Calculated properties

We ran LAK on r²SCAN geometries on an O atom (bonded to 1 Ga and 3 Zn; 3.51 Å from the defect) at an O vacancy (charge +2; the missing O was bonded to 1 In, 1 Ga and 1 Zn; nearest metals Zn at 2.2 Å, Ga at 2.5 Å, In at 2.7 Å, Ga at 3.2 Å and In at 3.4 Å) in amorphous InGaZnO4 quenched at 3 K/ps (remark: such values missed their lab check; a learned potential made the glass) and found that its ¹⁷O quadrupolar coupling constant C_Q is 1.35 MHz. When the reaction Al-O + H2 → Al-H + H-O of one molecule with one Al-O bond in Al2O3 (amorphous) (at one 1.83 Å bond picked for a low transition state and for a low product, with the attacked Al bonded to 5 O, and the leaving O to 3 Al at angles of 118° and 148° to the bond) is calculated with PBE0-D3(BJ) on r²SCAN+rVV10 geometries (remark: barely checked against measurements; a learned potential made the glass; other bonds change too; probably about 0.2 eV too low, to judge by coupled cluster on molecules; the search is unsure in glasses with a metal; includes a lasting rearrangement of the glass), the ΔE‡ (relative to the separated gas molecule and glass) is 0.46 eV. We ran PBE0-D3(BJ)//ωB97X-D3(BJ) on the gas-phase dissociative electron attachment e⁻ + CrO2Cl2 → CrO2Cl⁻ + Cl (remark: not checked against measurements; the double hybrid and the other functionals disagree) and found that its thermodynamic energy threshold E_thr at 0 K is -0.60 eV. When an ordered monolayer of the phosphonic acid C12H24F3O3P (R-PO(OH)2 → RPO3H* + H*, R = 12,12,12-trifluorododecyl, H* on a surface anion) on bare monoclinic WO3(001) is calculated with optB88-vdW on rev-vdW-DF2 geometries (remark: this kind of calculation missed its lab check; at one density or more, protons moved, so the layer isn't quite the equation's product), the packing density with the lower energy per molecule (1.84 vs. 3.69) is 3.69 molecules/nm². When the cleavage of adsorbed CH3C(CH2)(CH3)N into adsorbed CH3C(CH2)CH3 and one N adatom on the N-terminated (10-11) face of epsilon-TaN is calculated with harmonic transition-state theory on rev-vdW-DF2 (remark: this method missed its lab check on barriers), the log10 k_fwd (s⁻¹) at 200 °C is 6.2, the log10 k_fwd (s⁻¹) at 300 °C is 7.5, the log10 k_fwd (s⁻¹) at 400 °C is 8.4 and the log10(k_rev/s⁻¹) at 300 °C, per site at unit coverages is 3.4. We ran rev-vdW-DF2//r²SCAN+rVV10 on the reaction O-H* + Ru(tmm)(CO)3 → O-Ru(CO)3(tmm·H)* (Ru(tmm)(CO)3 = tricarbonyl(trimethylenemethane)ruthenium) at a full inhibitor layer of butyl(dimethylamino)dimethylsilane (bound by SiMe2(nBu)(NMe2) + H* → SiC6H15* + C2H7N; 2.1 per nm²) on non-crystalline SiO2 with 4.1 surface OH groups per square nanometer (1.45 nm² cell) (remark: not checked against measurements; one patch of a glass that a learned potential made; the slab has a lower form) and found that its adsorbed-product state energy with respect to the isolated reactants is 0.42 eV. We ran ωB97X-D3(BJ) on gaseous Sn(CH2tBu)Cl3⁻ (doublet, anion of: trichloro(neopentyl)tin) and found that its Sn–C distance (center to ligand) is 2.164 Å, its min. Sn-Cl distance (centre to ligand) is 2.396 Å, its largest Sn–Cl separation between centre and ligand is 2.532 Å, its θ_min(C–Sn–Cl) is 97 degrees, its largest C–Sn–Cl bond angle is 99 degrees and its smallest angle subtended at tin by two bonded chlorine atoms is 96 degrees. We ran ωB97X-D3(BJ) on the gas-phase silylation reaction TiCl4 + SiH2Cl2 → Ti(SiHCl2)Cl3 + HCl and found that its Ti-Si distance (new bond, first product) is 2.50 Å, its Ti-Si Mayer BO (bond formed, product 1) is 0.93, its q_Hirshfeld(Ti) in product 1 is 0.35 e, its newly formed H–Cl bond distance in product 2 is 1.28 Å and its Mayer bond order of the new H-Cl bond in the second product is 0.99. When O at an interstitial site (O_{i}) in Ge (at the measured lattice, charge 0) is calculated with r2SCAN meta-GGA, the q_Bader(Ge) for one atom 4.5 Å from the defect center is 0.01 e and the ⟨q_Bader⟩ over 2 Ge atoms at 5.0 Å from the defect centre is -0.01 e. We ran ωB97M-V//r²SCAN+rVV10 on the reaction Si-H* + SiH3(NiPr2) → Si-SiH3* + HNiPr2 (ligand exchange on a hydrogen-ended surface) on H:Si0.5Ge0.5(100)-2×1 (two H per dimer, one on each atom) (1.22 nm² cell) (remark: not checked against measurements; a higher saddle may lie on the way; one random arrangement of the alloy) and found that its activation energy from the adsorbed state is 1.05 eV, its apparent activation energy (TS relative to the separated reactants) is 0.47 eV, its reverse reaction barrier measured from an intermediate is 0.92 eV and its overall activation energy, largest rise from any state to a later one, with desorption included is 1.05 eV. We ran r2SCAN meta-GGA on an interstitial N2 molecule in amorphous In-Ga-Zn oxide (In:Ga:Zn = 4:1:1) (at a site beside a void where it rests at charge 0 as an N2 molecule, with N bonded to no metal, and N bonded to no metal, Fermi level at the conduction band minimum, against N2 gas) (remark: a learned potential made the glass; not checked against measurements; without dispersion; one site in one model) and found that its E_f (q = 0) is 0.46 eV. We ran r2SCAN meta-GGA on Mo on the W site (MoW) in N1 W1 (Pm-3m) (remark: not checked against measurements) and found that its defect formation energy of dissolved Mo, chemical potentials fixed by bulk Mo and bulk W is 0.00 eV. We ran HSE06 hybrid DFT on H_i in a supercell of a-SiO2 between TaN(001) electrode slabs with an added 4.0 O per nm² (8.2 Å from the electrode's outer plane at interface 1, in the amorphous SiO2, 8.0×10¹³ per cm²) (remark: one site in one model; includes a wider rearrangement of the stack; only one void was searched; not checked against measurements) and found that its formation energy at the metal gate Fermi level, chemical potential from H2 molecules is -1.47 eV. We ran r2SCAN meta-GGA on an O atom (bonded to 3 In and 1 Ga; 3.44 Å from the defect) at an O vacancy (charge +2; the missing O was bonded to 2 Ga and 1 Zn; nearest metals Zn at 2.0 Å, Ga at 2.2 Å, Ga at 2.3 Å, Ga at 2.5 Å and Ga at 3.3 Å) in a-InGaZnO (In:Ga:Zn = 2:1:1) (remark: such values missed their lab check; a learned potential made the glass) and found that its ¹⁷O quadrupolar coupling constant C_Q is -1.56 MHz and its asymmetry parameter η of the electric field gradient tensor is 0.85. We ran ωB97X-D3(BJ) on gaseous GeH2Cl⁻ (singlet, anion of: chlorogermyl radical) and found that its harmonic frequency ω_1 (of 6 modes, lowest first) is 289 cm-1, its harmonic frequency ω_2 (of 6 modes, lowest first) is 637 cm-1, its harmonic frequency ω_3 (of 6 modes, lowest first) is 677 cm-1, its harmonic frequency ω_4 (of 6 modes, lowest first) is 911 cm-1, its harmonic frequency ω_5 (of 6 modes, lowest first) is 1820 cm-1 and its harmonic frequency ω_6 (of 6 modes, lowest first) is 1822 cm-1. When CH3C adsorbed on N/Ti-terminated TiN(100) (1.07 nm² cell) is calculated with rev-vdW-DF2, the WF at 7.5 per nm² is 3.36 eV, the mean net charge per adsorbate from Bader analysis, coverage 7.5 per nm² is -0.21 e, the WF at 8.4 per nm² is 3.37 eV, the mean net charge per adsorbate from Bader analysis, coverage 8.4 per nm² is -0.21 e, the WF at 9.3 per nm² is 3.27 eV and the mean net charge per adsorbate from Bader analysis, coverage 9.3 per nm² is -0.20 e.